We ran r2SCAN+rVV10 on P42/mnm MoO2(100)/I41/amd YSi2(001) and found that its work of separation is 1.95 J/m², its shortest distance across is 1.64 Å and its contact potential is 1.69 eV.
We ran r2SCAN on cubic WTi3O(310) [Pm-3m, #221] and found that its surface energy is 2.2 J/m2.
We ran r2SCAN+rVV10 with HSE06 band edges on Fm-3m MgO(100) on P21/c As2Se3(010) and found that its valence offset (film less substrate) is -0.778 eV and its conduction offset (film less substrate) is 3.95 eV.
When Mo on top of InGaAs2(001) is calculated with r2SCAN with HSE06 band edges (remark: this method failed a lab check: a barrier's change between two contacts on one III–V crystal; this method failed a lab check: a barrier's change between two nitrides or other such compounds on Si or Ge), the electron barrier is 0.0225 eV and the hole barrier is 0.496 eV.
When P63/mmc Zn(0001) on Pmc21 AlGaN2(110) [wurtzite (10-10)], fit 3 is calculated with r2SCAN+rVV10 (remark: this method failed a lab check: work of separation), the work of separation is 1.39 J/m².
We ran r2SCAN on the a-SiO2/a-HfO2 interface with Al–W oxide interlayer (cation ratio 50:50) (remark: a learned potential made the glass) and found that its threshold shift is 0.095 V, its added thickness is 3.17 Å and its energy per cation from its crystalline oxide is 0.238 eV.
When Fm-3m SrF2(111)/P-62m CaAgAs(10-10) is calculated with r2SCAN+rVV10, the work of separation is 0.871 J/m², the shortest distance across is 2.19 Å and the interface dipole is -0.555 eV.
We ran r2SCAN+rVV10 with HSE06 band edges on Pm-3m KTaO3(110) on a Cmm2 V2MoO8(010) substrate and found that its valence offset (film less substrate) is -0.476 eV and its conduction offset (film less substrate) is 1.01 eV.
We ran r2SCAN+rVV10 on P63/mmc Pt2B(0001) on P63/mmc WSe2(0001) and found that its shortest distance across is 2.73 Å and its interface dipole is 0.830 eV.
When I41/amd Mo2N(101)/Fm-3m CdF2(111) is calculated with r2SCAN+rVV10 (remark: this method failed a lab check: work of separation), the work of separation is 1.73 J/m².
When Pnma LaScO3(100)/P-4m2 AlInP2(112) [zincblende (110)] is calculated with r2SCAN+rVV10, the work of separation is 1.64 J/m², the shortest distance across is 1.79 Å and the interface dipole is -1.39 eV.
We ran r2SCAN+rVV10 on P-3m1 MgBr2(0001) on P-3m1 CaZn2P2(0001), fit 2 and found that its work of separation is 0.227 J/m², its shortest distance across is 3.26 Å and its interface dipole is -0.378 eV.
When the Ga0.75Al0.25N–Ga0.8125In0.1875N heterointerface (substrate: ZnO(0001)) is calculated with HSE06 with spin–orbit coupling (remark: this method failed a lab check: barrier for holes), the hole barrier from the first layer into the second is -0.308 eV.
When Fm-3m LiCl(100)/I41/amd Mg2NF(001) is calculated with r2SCAN+rVV10, the work of separation is 0.550 J/m², the shortest distance across is 2.08 Å and the interface dipole is 1.70 eV.
When the AgNbO3–LaScO3 heterointerface (substrate: GdScO3(001)) is calculated with a dielectric-dependent hybrid with spin–orbit coupling, the hole barrier from the first layer into the second is 0.809 eV, the theoretical first layer's gap is 2.27 eV and the theoretical second layer's gap is 6.21 eV.
When the In0.1875Ga0.8125As0.0625Sb0.9375–AlSb0.625As0.375 heterointerface (substrate: GaSb(001)) is calculated with HSE06 with spin–orbit coupling, the electron barrier from the first layer into the second is 0.356 eV, the hole barrier from the first layer into the second is 0.590 eV, the theoretical first layer's gap is 0.380 eV and the theoretical second layer's gap is 1.33 eV.